First-principles data

crystal; space group; case; theory; remark; result
titanium disilicide; Fddd; solute Nb atoms, rich conditions defined by equilibrium with the elemental solids or by vacancy formation energies falling to zero, other intermetallic or compound phases disregarded; PBEsol on r²SCAN geometries; "not checked against measurements; a lower, disordered structure isn't counted; this route is in doubt"; "Q_int (equilibrium, Ti-rich, from the most stable site) 4.46 eV; Q_int (equilibrium, Si-rich, from the most stable site) 6.47 eV"
a-Al₂O₃ with a surface OH coverage of 7.2 per nm²; -; "Mo(CO)6 adsorbed on a full inhibitor layer of methanethiol (bound by MeSH + OH* → CH3S* + H2O; 4.5 per nm²), simulation cell cross-section 1.11 nm²"; transition-state theory on HSE06-D3(BJ)//r²SCAN+rVV10; "not checked against measurements; one patch of a glass that a learned potential made; the slab has a lower form; with estimated vibrations"; "activation energy for molecular desorption from the Arrhenius equation at 250 °C 0.68 eV; common logarithm of k_des in s⁻¹ for the molecularly adsorbed species leaving intact at 150 °C 8.4; common logarithm of k_des in s⁻¹ for the molecularly adsorbed species leaving intact at 250 °C 9.9; common logarithm of k_des in s⁻¹ for the molecularly adsorbed species leaving intact at 350 °C 10.9"
fourth transition state in the aqueous cleavage of the Si-N bond of SiF3-NHSi(OH)3 (a cluster model of silicon nitride) by HF; -; "3 further explicit waters, etchant at 1 mol/L, associative path; at this point: Si-N breaks"; ωB97M-V/SMD//B3LYP-D4; -; "charge of the central Si in Knizia's intrinsic atomic orbital scheme 2.08 e; IAO charge q(N) of the leaving atom -1.05 e"
Ti(N(CH3)2)2Cp adsorbed on N/Ti-terminated TiN(100); -; -; optB88-vdW//rev-vdW-DF2; the same calculation in rev-vdW-DF2 missed its lab check; formation energy relative to Ti(s), CH₄(g), NH₃(g) and H₂(g) 5.18 eV
zinc-blende GaP; F-43m; Li migration by the interstitial mechanism, path: the lowest for long-range travel, charge +1; r²SCAN; not checked against measurements; "ΔP_min, lowest principal value of the transition-state elastic dipole tensor less the orientational average of the ground-state one (P > 0 for expansion) -0.8 eV; second-largest eigenvalue of the migration dipole tensor P_sad − ⟨P_gs⟩, ground state averaged over its orientations, positive sign for dilation 2.2 eV; ΔP_max, largest principal elastic dipole of the transition state after subtracting the orientation-averaged ground-state dipole (positive for dilatation of the crystal) 2.2 eV"
InGaZnO₄ (amorphous, initially bare) after O → S substitution at 12.0 nm⁻²; -; 1.16 nm^2 surface supercell; r²SCAN+rVV10; "a rebuilt layer, which a real surface needn't reach; from a provisional projection; one patch of a glass that a learned potential made; the slab may be too thin"; "initial-state average ICOHP of the back bonds to O left unbroken, for surface Ga that gains 1 added S neighbours -5.70 eV; ICOHP_avg,after of retained Ga–O back bonds for surface Ga coordinated by 1 added S -5.70 eV"
Ti5Si3; P63/mcm; dissolved Ni, rich limits set by the pure elements or spontaneous vacancies, ignoring other compounds; PBEsol on r²SCAN geometries; "the same calculation in r2SCAN missed its lab check; a lower electronic state may exist; this route is in doubt"; "equilibrium activation energy Q for diffusion via Ti vacancies in the Ti-rich limit, measured from its lowest-energy site 6.73 eV; Si-rich equilibrium activation enthalpy of diffusion via V_Ti, with its most stable site as the zero of energy 4.07 eV"
CH₃N(CH₃)CHCHN(CH₃)CH₃ adsorbed on Ni-terminated δ-Ni₂Si(100) (axes b < a < c); -; -; detailed balance with unit sticking on rev-vdW-DF2; this method missed its lab check on binding energies; "lg(k_des/s⁻¹) at T = 200 °C -6.1; lg(k_des/s⁻¹) at T = 300 °C -1.7; lg(k_des/s⁻¹) at T = 400 °C 1.3"
amorphous oxide with a metal composition of In:Ga:Zn = 4:1:1; -; "O atom (bonded to 2 In and 2 Zn; to 3 In without the defect; 3.58 Å from the defect) at interstitial H (charge +1; as a hydroxyl; nearest metals Zn at 2.2 Å, Zn at 2.3 Å, In at 2.7 Å, In at 2.7 Å and In at 2.8 Å)"; r²SCAN; "such values missed their lab check; a learned potential made the glass; includes a lasting rearrangement of the glass; the sign means little, as η is near 1"; "oxygen-17 quadrupolar coupling C_Q -3.34 MHz; asymmetry η_Q of the quadrupole coupling tensor 0.96"
initially bare InP(110), after adsorbing 6.1 HF per nm²; -; 1.47 nm² cell; r²SCAN+rVV10; -; number of broken back bonds per cell 0.0
two-atom system of uncharged O and Si in free space; -; b = 0 trajectory on the lowest electronic state found, as a function of relative translational energy; scalar-relativistic MP2; not checked against measurements; "internuclear separation at closest approach for E = 1 eV 1.130 Å; internuclear separation at closest approach for E = 3 eV 1.105 Å; internuclear separation at closest approach for E = 10 eV 1.037 Å; internuclear separation at closest approach for E = 30 eV 0.923 Å; internuclear separation at closest approach for E = 100 eV 0.728 Å; internuclear separation at closest approach for E = 300 eV 0.4988 Å"
unsupported w-AlN(101̄0) film (P6_3mc, 8 cation layers); -; nothing adsorbed on either face; r²SCAN+rVV10; not checked against measurements; "cation interlayer distance d_1,2, counted from the surface and averaged over the two sides of the slab 2.614 Å; cation interlayer distance d_2,3, counted from the surface and averaged over the two sides of the slab 2.675 Å; cation interlayer distance d_3,4, counted from the surface and averaged over the two sides of the slab 2.684 Å; cation interlayer distance d_4,5, counted from the surface and averaged over the two sides of the slab 2.686 Å"
dissociation of adsorbed CO₂ into adsorbed CO and O on O-precovered Mo(110) (6.2 O atoms per nm²); -; cell cross-section 1.12 nm^2; harmonic transition-state theory on RPBE//rev-vdW-DF2; "the layer rearranges into a higher form than its reference, and a lower one may exist; any barrier to entering the layer is left out"; log10 of the reactive sticking coefficient at 300 °C, neglecting site blocking by the layer -6.2
gas-phase dissociative electron attachment e⁻ + AlH3(NHMe2) → AlH2(NHMe2) + H⁻; -; -; CCSD(T)//ωB97X-D3(BJ); not checked against measurements; thermochemical onset at 0 K 3.02 eV
Ti-doped polar orthorhombic HfO₂ (Pca2₁) with Ti on 6.25% of cation sites; -; (001) film with ε_xx = ε_yy = 0% in the film plane, one quasirandom Hf₃₀Ti₂O₆₄ supercell, monodomain, index 1 for the long axis, index 3 for the polarization direction relative to fluorite; LDA; not checked against measurements; "C11 416 GPa; C22 414 GPa; C33 400 GPa; C23 137 GPa; C13 126 GPa; C12 164 GPa"
bare Cu(111) slab; -; "RuO4 adsorbed on a full inhibitor layer of ethanol (bound by EtOH → C2H5O* + ½ H2; 4.7 per nm²), simulation cell cross-section 1.48 nm²"; transition-state theory on optB88-vdW//r²SCAN+rVV10; "not checked against measurements; the inhibitors move aside, over an unknown barrier; with estimated vibrations"; "activation energy for molecular desorption from the Arrhenius equation at 250 °C 2.50 eV; common logarithm of k_des in s⁻¹ for the molecularly adsorbed species leaving intact at 150 °C -12.8; common logarithm of k_des in s⁻¹ for the molecularly adsorbed species leaving intact at 250 °C -7.1; common logarithm of k_des in s⁻¹ for the molecularly adsorbed species leaving intact at 350 °C -3.2"
amorphous In-Ga-O with In:Ga = 1:2; -; O atom (bonded to 2 In and 1 Ga at 1.89 to 2.15 Å), quenched sample no. 1, free of defects; r²SCAN with semicore states; "such values missed their lab check; a learned potential made the glass"; oxygen-17 quadrupolar coupling C_Q 4.91 MHz
bare Ru(0001) slab; -; (ethylcyclopentadienyl)(pyrrolyl)ruthenium adsorbed, simulation cell cross-section 1.01 nm²; r²SCAN+rVV10; "crowded by its periodic images; the adsorbed molecule has a nearly broken bond"; energy change on adsorption of the intact molecule (negative if bound) -4.36 eV
Σ3 (112)[11̄0] symmetric tilt grain boundary of CsCl-structured RuAl with substitutional Ni on Al sites; -; segregant areal density 4.59 nm^-2; r²SCAN + Landauer transport; "this method missed its lab check on pure metals' clean boundaries; a lower, rearranged form isn't counted; the solute changed the boundary's structure; may not be converged"; "ΔRA relative to the clean boundary 0.645 fΩ m²; area-normalized resistance 1.30 fΩ m²; mean electron reflectance 64.0 %; Landauer conductance divided by cross-sectional area 0.4922 ×10¹⁵ S/m²"
Ni(CO)₄/Si₂Cl₆/H₂ thermal ALD of NiSi (dosed in that order) on Ni/Si-terminated NiSi(111); -; doses: 10 Pa for 2 s then 100 Pa for 10 s then 100 Pa for 10 s, with 5 s purges; a mean-field microkinetic model on optB88-vdW//rev-vdW-DF2 (worse than guessing on published processes); "this model missed its lab check; growth from the precursor alone may be false; the model has no sink for the precursor's carbon, so any that stays limits growth; no growth of NiSi, with solid C favoured; that may be false, as this functional puts deposition too far uphill; not yet steady"; "net Ni growth per cycle at 200 °C 0.013 atoms/nm²; net Si growth per cycle at 200 °C 0.00 atoms/nm²"
Pca2₁ HfO₂ with 12.5% La on cation sites, compensated by vacancies on 3.12% of O sites; -; cell and ions relaxed to zero stress, single Hf₂₈La₄O₆₂ SQS cell; LDA; not checked against measurements; "cell length a 5.211 Å; b-axis length 5.049 Å; c-axis lattice constant 5.099 Å"
YNiGa; Pnma; geometry optimized at the r²SCAN level, axis convention b < a < c; r²SCAN+SOC + Boltzmann transport with a constant mean free path; the same calculation in r2SCAN missed its lab check; "Hall carrier density at 295 K from the absolute value of the average Hall coefficient 2.19 ×10²² cm⁻³; carrier Hall mobility normalised to a mean free path of 1 nm at 295 K 1.78 cm²/Vs"
Al substituting for Ni at the Σ5 (310)[001] symmetric tilt grain boundary in fluorite NiSi₂; -; site of lowest segregation energy, one solute atom per 0.92 nm²; r²SCAN; -; "closest Al-Ni separation at the solute atom 2.33 Å; closest Al-Si separation at the solute atom 2.42 Å; Bader charge of solute Al 2.08 e; Voronoi volume of the Al solute 15.2 Å^3"
hydrogenated a-SiCN containing 21 atom % H (Si₄₆N₃₂C₂₆H₂₈ supercell); -; reaction Si-N + HF → Si-F + H-N of one molecule with one Si-N bond, single representative site, d(Si–N) = 1.73 Å, attacked Si coordination: 2 N + 2 C, leaving N coordination: 3 Si, ∠Si–N–Si = 121° and 122° to the breaking bond; r²SCAN+rVV10; "the glass is a bond-switching model; this glass's gap and easiest reactions may be those of defects; the highest of 2 saddles; the attacked bond doesn't fully break"; calculated transition-state band gap at Γ 3.08 eV
reaction Al(dmap)Cl2* → Al(dmap)Cl* + Cl* on Al-terminated θ-CuAl2(001); -; dmap: 1-dimethylamino-2-propoxide; RPBE//rev-vdW-DF2; this method puts whole depositions too far uphill; reaction energy at infinite separation of the adsorbed species -0.16 eV
InMo₆Se₈ Chevrel phase; -; structure optimized with r2SCAN; PBEsol; -; mean Fermi velocity v_F 1.67 ×10⁵ m/s
reaction Ta(NH2)Cp(CO)* → Ta(NH2)(Cp)* + CO* on N-terminated ε-TaN(10-11); -; -; rev-vdW-DF2; -; "d_TS(Ta-C), breaking bond 3.33 Å; abs(ν_imag) at the TS, rigid slab 163 cm⁻¹; net Bader charge of the adsorbate at the transition state -0.59 e; ZPE correction to E_a,fwd -0.05 eV"
beta-Si₃N₄ (0001) surface, 6.0 NH₂/nm² + 6.0 NH/nm²; -; "reaction N-H* + Si2Cl6 → N-SiCl3* + SiHCl3 (first ligand exchange; SiCl3 = trichlorosilyl), periodic surface cell, 1.50 nm²"; HSE06-D3(BJ)//r²SCAN+rVV10; "r2SCAN+rVV10 missed its lab check on barriers; a higher saddle may lie on the way; other bonds change too"; "E_a (relative to the adsorbed state) 1.29 eV; effective energy barrier including the desorption step (largest climb from any state to any later state) 1.29 eV"
dissociation of adsorbed CHOH into HCO* and H* on Si-terminated NbSi₂(101̄2); -; -; harmonic transition-state theory on rev-vdW-DF2; "this method missed its lab check on barriers; the surface itself rearranges"; "lg(k_fwd/s⁻¹) at 200 °C 9.7; lg(k_fwd/s⁻¹) at 300 °C 10.3; lg(k_fwd/s⁻¹) at 400 °C 10.8; log10 of the site-normalized backward rate constant in s⁻¹ at unit coverages, 300 °C 3.2"
Si(001)/SiO₂/HfO₂ stack; -; mean line of the regular O atoms inside the amorphous HfO2 in a stack; HSE06 ΔSCF; "one small model of the interface; includes this model's interface dipole"; binding energy of the oxygen 1s core level with respect to the top of the silicon valence band, calibrated on one measured line 530.63 eV
gas-phase ion-pair dissociation e⁻ + TaHCl₂ → TaHCl⁺ + Cl⁻ + e⁻; -; -; B2GP-PLYP-D3(BJ)//ωB97X-D3(BJ); not checked against measurements; thermochemical onset at 0 K 9.22 eV
HZO; Pc; Ti-on-Hf substitution (Ti_Hf), polar orthorhombic phase, Hf and Zr in alternate (001) planes, charge -1, spin 1/2, about C1 symmetry, nucleus: Ti with 7 O at 2.03 to 2.42 Å, part of the defect and with the most spin; PBEsol on HSE06 geometries; "transition-metal guests' couplings missed their lab check; much of the isotropic part may be the PAW potential's error; the orbital term is left out, and may be large"; isotropic part of the ⁴⁷Ti hyperfine tensor 33.1 MHz